| crystal | system | method | remark | (+/-) level's depth below the conduction band minimum [eV] |
|---|---|---|---|---|
| single F-for-O substitution in amorphous-phase InGaZnO4 | first coordination shell of the O site before defect formation: Ga 1.86 Å, In 2.17 Å, Zn 2.18 Å, Zn 2.19 Å | DD-PBE0 | a learned potential made the glass; not checked against measurements; one site in one model | -0.19 |